Computed values

When W in an interstitial position in zinc-blende GaAs (charge +1, spin 1/2, about C3v symmetry, nucleus: As with 4 Ga at 2.48 to 2.59 Å and 1 W at 2.78 Å, 2.78 Å from the atom with the most spin, mean of 3 alike) is calculated with HSE06 (remark: the isotropic part lacks core polarization; in a test radical the isotropic part was over 25% off the all-electron value), the principal ⁷⁵As hyperfine value (smallest in size) is -11.9 MHz, the principal ⁷⁵As hyperfine value (middle in size) is -20.2 MHz and the principal ⁷⁵As hyperfine value (largest in size) is 46.4 MHz.